Simulation summary

The reaction 1/2 Br2(g) → Br(surface) on Br/Al(111) with 7.3 Br atoms nm⁻² adsorbed on the originally clean surface (0.83 nm² surface cell) was studied in RPBE//r2SCAN+rVV10 (remark: r2SCAN+rVV10 missed its lab check; a rebuilt layer, which a real surface needn't reach), where its average reaction energy from zero to this coverage equals -1.45 eV and its mean reaction energy between 4.8 nm⁻² and this coverage equals -1.47 eV.
The reaction HCl(g) → HCl(surface, split or whole) on rearranged form of amorphous Si3N4 with NH2 and NH, after adsorbing 1.7 HCl per nm² (1.16 nm² cell) was studied in RPBE//r2SCAN+rVV10 (remark: not checked against measurements; a rebuilt layer, which a real surface needn't reach; its edge-sharing tetrahedra may be unusually reactive; one patch of a glass that a learned potential made), where its average reaction energy from zero to this coverage equals -1.27 eV and its mean reaction energy between 0.9 nm⁻² and this coverage equals -0.86 eV.
Within rev-vdW-DF2//r2SCAN+rVV10, the reaction HF(g) → HF(surface, split or whole) on Si(110) with a full top-site H termination (one H per top Si atom) after adsorbing 2.4 HF per nm² (1.25 nm² surface cell) (remark: r2SCAN+rVV10 missed its lab check on metals; a rebuilt layer, which a real surface needn't reach) is found to have an average reaction energy from zero to this coverage of -0.93 eV and a mean reaction energy between 1.6 nm⁻² and this coverage of -0.99 eV.
The reaction 1/2 H2(g) → H(surface) on H/Cu(111) with 13.7 H atoms nm⁻² adsorbed on the originally clean surface (0.66 nm² surface cell) was studied in r2SCAN+rVV10 (remark: this method missed its lab check), where its average reaction energy from zero to this coverage equals -0.33 eV and its mean reaction energy between 9.1 nm⁻² and this coverage equals -0.27 eV.
Within rev-vdW-DF2//r2SCAN+rVV10, the reaction 1/2 F2(g) → F(surface) on initially bare AlN(10-10), after adsorbing 8.6 F per nm² (0.93 nm² cell) (remark: not checked against measurements; a rebuilt layer, which a real surface needn't reach) is found to have an average reaction energy from zero to this coverage of -4.12 eV and a mean reaction energy between 6.5 nm⁻² and this coverage of -3.91 eV.
Within rev-vdW-DF2//r2SCAN+rVV10, the reaction Cl(surface) + HF(g) → F(surface) + HCl(g) on Si0.5Ge0.5(100)-(2×1), with one Cl on each dimer atom, after replacing 0.8 Cl per nm² by F (1.23 nm² cell) (remark: r2SCAN+rVV10 missed its lab check on metals; one random arrangement of the alloy) is found to have an average reaction energy from zero to this coverage of -0.13 eV.
Within HSE06//r2SCAN+rVV10, the reaction OH(surface) + HBr(g) → Br(surface) + H2O(g) on a-Al2O3 with surface OH (rearranged structure) after OH → Br exchange at 1.8 sites/nm² (1.11 nm² surface cell) (remark: not checked against measurements; a rebuilt layer, which a real surface needn't reach; one patch of a glass that a learned potential made) is found to have an average reaction energy from zero to this coverage of -0.33 eV and a mean reaction energy between 0.9 nm⁻² and this coverage of -0.30 eV.
Within RPBE//r2SCAN+rVV10, the reaction H2S(g) → S(surface) + H2(g) on S/Ru(0001) with 4.0 S atoms nm⁻² adsorbed on the originally clean surface (0.76 nm² surface cell) (remark: r2SCAN+rVV10 missed its lab check) is found to have an average reaction energy from zero to this coverage of -2.13 eV.
Within RPBE//r2SCAN+rVV10, the reaction HF(g) → F(surface) + 1/2 H2(g) on initially clean TiN(100) after adsorption of 2.8 F atoms per nm² (0.71 nm² surface cell) (remark: not checked against measurements) is found to have an average reaction energy from zero to this coverage of -1.39 eV.
Within r2SCAN+rVV10, the reaction O(surface) + Cl2(g) → 2 Cl(surface) + 1/2 O2(g) on TiO2(110) (rutile, initially clean) following 1:2 O-to-Cl exchange of 0.9 O/nm² (1.15 nm² surface cell) (remark: not checked against measurements; a rebuilt layer, which a real surface needn't reach; sensitive to the slab's thickness) is found to have an average reaction energy from zero to this coverage of -0.79 eV.
Within RPBE//r2SCAN+rVV10, the reaction HF(g) → F(surface) + 1/2 H2(g) on initially clean InP(110) after adsorption of 20.4 F atoms per nm² (1.47 nm² surface cell) (remark: r2SCAN+rVV10 missed its lab check on metals; a rebuilt layer, which a real surface needn't reach) is found to have an average reaction energy from zero to this coverage of -0.31 eV.
Within r2SCAN+rVV10, the reaction HCl(g) → HCl(surface, split or whole) on α-quartz SiO2(0001) with 9.7 geminal silanols per nm², after adsorbing 2.8 HCl per nm² (1.44 nm² cell) (remark: not checked against measurements) is found to have an average reaction energy from zero to this coverage of -0.31 eV and a mean reaction energy between 1.4 nm⁻² and this coverage of -0.31 eV.
The reaction O(surface) + Cl2(g) → 2 Cl(surface) + 1/2 O2(g) on initially bare monoclinic HfO2(-111), after replacing 1.5 O per nm² by 2 Cl each (1.31 nm² cell) was studied in HSE06//r2SCAN+rVV10 (remark: not checked against measurements), where its average reaction energy from zero to this coverage equals -1.28 eV.
Within rev-vdW-DF2//r2SCAN+rVV10, the reaction F(g) → F(surface) on molybdenum (110) surface with a half-monolayer (2×1) oxygen overlayer in threefold hollow sites, after adsorption of 7.2 fluorine atoms per square nanometer (1.12 nm² surface cell) (remark: r2SCAN+rVV10 missed its lab check; a rebuilt layer, which a real surface needn't reach) is found to have an average reaction energy from zero to this coverage of -4.89 eV.
Within rev-vdW-DF2//r2SCAN+rVV10, the reaction HCl(g) → HCl(surface, split or whole) on restructured amorphous InGaZnO4 surface bearing OH groups following uptake of 3.4 HCl per nm² (1.16 nm² surface cell) (remark: not checked against measurements; a rebuilt layer, which a real surface needn't reach; one patch of a glass that a learned potential made) is found to have an average reaction energy from zero to this coverage of -1.51 eV and a mean reaction energy between 1.7 nm⁻² and this coverage of -1.31 eV.
The reaction O(surface) + Cl2(g) → 2 Cl(surface) + 1/2 O2(g) on initially clean bixbyite In2O3(111) with 6.8 O atoms per nm² each replaced by 2 Cl (1.78 nm² surface cell) was studied in r2SCAN+rVV10 (remark: not checked against measurements; a rebuilt layer, which a real surface needn't reach), where its average reaction energy from zero to this coverage equals -1.08 eV.